First-principles data

amorphous InGaZn4O7 with an amorphous HfO2 overlayer, Zn atom (bonded to 4 O at 1.86 to 2.18 Å; 2.7 Å from the defect's centre; 2.6 Å into the amorphous InGaZn4O7 from the interface) at an O vacancy (charge +2; 2.7 Å into the amorphous InGaZn4O7 from the interface) in a stack by r²SCAN ΔSCF on HSE06 geometries (remark: atoms' shifts narrowly missed their lab check; one small model of the interface; includes a wider rearrangement of the stack) → core-level Zn 2p binding-energy shift (relative to the same atom without the defect) 0.59 eV